compound, space group, theory, (ρλ)_max (worst transport axis) [×10⁻¹⁶ Ω m²]
Ca2Au3Ga4Sn, #115, DFT-r2SCAN, 20.8
Mg5NiAg6, #71, DFT-r2SCAN, 12.1
Y8AgGe3Te4, R-3m, r2SCAN+rVV10, 42.9
Mg2PdCuGa4, Amm2, DFT-r2SCAN, 22.0